formula	symmetry	case	method	remark	result
amorphous In-Ga-Zn oxide (In:Ga:Zn = 5:1:6)	-	In atom (bonded to 4 O and 1 H; to 4 O without the defect; 1.88 Å from the defect) at an O vacancy holding two H (charge 0; as two H on metals; the missing O was bonded to 2 In and 1 Ga; nearest metals Ga at 1.8 Å, In at 2.1 Å, Zn at 3.0 Å, In at 3.2 Å and Zn at 3.4 Å)	HSE06 on r2SCAN geometries	such values missed their lab check, which had only other elements; a learned potential made the glass; includes a lasting rearrangement of the glass	¹¹⁵In NQCC (C_Q) -242 MHz
O vacancy with added H and F near the interface of amorphous Al2O3 on bixbyite In2O3(001)	-	0.1 Å into the amorphous Al2O3 from interface 1	DFT (r2SCAN)	one site in one model; a nearby site is lower; a lower state of another sort isn't counted; a lower structure may be missing; not checked against measurements	passivation reaction energy (negative if exothermic) exchanging atoms with H2 molecules and F2 molecules (Fermi level at mid-gap of bixbyite In2O3) -5.13 eV; passivation reaction energy (negative if exothermic) from HF (Fermi level at mid-gap of bixbyite In2O3) -2.31 eV
otherwise H-covered Si0.5Ge0.5(001)-2×1	-	reaction Ge2H6(g) → GeH3* + GeH3* (dissociative adsorption) at the two atoms of one dimer (bare Si and bare Si), 2.46 nm² cell	transition-state theory on r2SCAN+rVV10	this method missed its lab check on barriers; a lower path may exist; one random arrangement of the alloy	log10 of the surface reaction rate constant in s⁻¹, starting from the adsorbed state, at 800 °C 9.3; log10 of the surface reaction rate constant in s⁻¹, starting from the adsorbed state, at 1000 °C 9.8
LaPd	No. 63	averaged over orientations, single crystal with fully diffuse surfaces	r2SCAN + spin-orbit coupling + a Boltzmann size-effect model	not checked against measurements; its bulk resistivity comes from a calculation that missed its lab check	thin-film resistivity at 295 K and 5 nm thickness 37.5 micro-ohm cm; thin-film resistivity at 295 K and 10 nm thickness 30.7 micro-ohm cm; thin-film resistivity at 295 K and 20 nm thickness 27.3 micro-ohm cm; thin-film resistivity at 295 K and 50 nm thickness 25.4 micro-ohm cm